Calculated properties

We ran r2SCAN on Ru (Fm-3m) (in shear on (001) along [100], other stresses relaxed) (remark: past the first instability in r2SCAN) and found that its distance between the Ru-Ru neighbours that the load stretches most (at 22.8% shear strain) is 3.090 Å, its distance between the Ru-Ru neighbours that the load stretches most (at 23.6% shear strain) is 3.112 Å and its distance between the Ru-Ru neighbours that the load stretches most (at 24.5% shear strain) is 3.135 Å.